Simulation summary

an extra Ru atom in amorphous In2O3, charge -1, Fermi level at mid-gap, mean over cells' lowest sites by PBEsol on r²SCAN geometries (remark: not checked against measurements; a learned potential made the glass; charge or spin leaves the guest in some cells) -> solution energy relative to bulk Ru 2.29 eV
Ir1 Si1 (space group Pnma), substitutional zinc on the silicon site by optB86b-vdW on r²SCAN geometries (remark: not checked against measurements) -> dissolution energy of Zn with elemental bulk Zn and Si as reference states 1.60 eV
Ti (space group P63/mmc), Bi on Ti's site by RPBE on r²SCAN geometries (remark: not checked against measurements) -> solution energy of Bi relative to bulk Bi 0.00 eV
OsAl (space group Pm-3m), W on Al's site, rich limits set by the pure elements or spontaneous vacancies, ignoring other compounds by RPBE on r²SCAN geometries (remark: not checked against measurements) -> dissolution energy of W from bulk W (Os-rich) -0.59 eV, dissolution energy of W from bulk W (Al-rich) 0.13 eV
Si2 Ti1 (space group Cmcm), substitutional manganese on the silicon site, the lowest of the inequivalent sites by RPBE on r²SCAN geometries (remark: not checked against measurements) -> dissolution energy of Mn with elemental bulk Mn and Si as reference states 0.45 eV
N1 Zr1 (space group Fm-3m), B bound to the Zr vacancy, B next to 3 N, including the vacancy's formation, B taken from α-rhombohedral B, removed Zr referred to the pure element by r²SCAN+rVV10 on rescaled r²SCAN geometries (remark: not checked against measurements) -> solution energy without ZPE correction 4.94 eV
Al3 Ni2 (space group P-3m1), I bound to the Al vacancy, the lowest of the inequivalent Al sites, I next to 5 Ni and 6 Al, including the vacancy's formation, I taken from I2 gas, removed Al referred to the pure element by r²SCAN+rVV10 on rescaled r²SCAN geometries (remark: not checked against measurements) -> solution energy without ZPE correction 3.18 eV, solution energy E_sol with r²SCAN ZPE 3.20 eV
an extra La atom in porous organosilicate glass (SiCOH) with two methyl groups to three Si, charge +1, Fermi level at mid-gap, mean over cells' lowest sites by DD-PBE0 on r²SCAN geometries (remark: not checked against measurements; the glass is a bond-switching model) -> solution energy relative to a free lanthanum atom -5.05 eV
amorphous As2Se3, one NH3 molecule, at one cell's lowest site, centred 2.56 Å from the nearest atom of the undisturbed glass, closest contact N to As 2.50 Å by r²SCAN+rVV10 (remark: not checked against measurements; a learned potential made the glass) -> E_sol (vs. free gas, < 0 if bound) -0.56 eV, zero-point vibrational energy (ZPVE) correction to the solution energy 0.08 eV
single Y interstitial in amorphous SiOₓ, x = 1.5, charge +1, Fermi level at mid-gap, mean over cells' lowest sites by r²SCAN (remark: not checked against measurements; the glass is a bond-switching model; the glass settled further in some cells) -> solution energy relative to bulk Y -0.15 eV, solution energy relative to a free yttrium atom -4.26 eV
PtAl2 (space group Fm-3m), Re on Al's site by r²SCAN (remark: not checked against measurements) -> dissolution energy of Re with elemental bulk Re and Al as reference states 2.82 eV
Mo_i in amorphous MgAl2O4, charge +1, Fermi level at mid-gap, mean over cells' lowest sites by r²SCAN (remark: not checked against measurements; a learned potential made the glass) -> solution energy relative to bulk Mo 3.94 eV, solution energy relative to a free molybdenum atom -1.68 eV
amorphous Na2Si2O5, one H2 molecule, at one cell's lowest site, centred 2.47 Å from the nearest atom of the undisturbed glass, closest contact H to O 2.36 Å by rev-vdW-DF2 on r²SCAN+rVV10 geometries (remark: not checked against measurements; a learned potential made the glass; bonds of the glass change) -> E_sol (vs. free gas, < 0 if bound) -0.05 eV
NiSi (space group Pnma), Ca on Si's site by optB86b-vdW on r²SCAN geometries (remark: not checked against measurements) -> dissolution energy of Ca with elemental bulk Ca and Si as reference states 1.41 eV
NbC (space group Fm-3m), Cl trapped at a vacancy of Nb, Cl next to 5 Nb and 9 C, host C displaced off the lattice sites, including the vacancy's formation, Cl taken from Cl2 gas, removed Nb referred to the pure element by RPBE on rescaled r²SCAN geometries (remark: not checked against measurements; the defect's cell may have distorted, which slightly raises its energy) -> solution energy without ZPE correction 6.30 eV, solution energy E_sol with r²SCAN ZPE 6.34 eV
Co_i in amorphous MgAl2O4, charge +1, Fermi level at mid-gap, mean over cells' lowest sites by r²SCAN (remark: not checked against measurements; a learned potential made the glass) -> solution energy relative to bulk Co 1.76 eV, solution energy relative to a free cobalt atom -2.86 eV